{"formula": "Zr2B", "sg": "R-3m", "xc": "a search for other structures (r2SCAN, from learned potentials' guesses)", "ΔE from this crystal to the lowest-energy alternative found by structure search [meV per atom]": 15}
{"formula": "orthorhombic FeB₂", "sg": "Pnma", "xc": "a search for other structures (r2SCAN, from learned potentials' guesses)", "ΔE from this crystal to the lowest-energy alternative found by structure search [meV per atom]": 25}